Computed values

LaF<sub>3</sub>(0001), reaction LaCl2* + F* + SiCl4(g) → LaCl3* + SiFCl3(g) at a top La atom (originally bonded to 9 F), periodic surface cell, 1.33 nm² in area / ωB97M-V//r2SCAN+rVV10 (remark: not checked against measurements) / reaction energy of the ligand's uptake -0.70 eV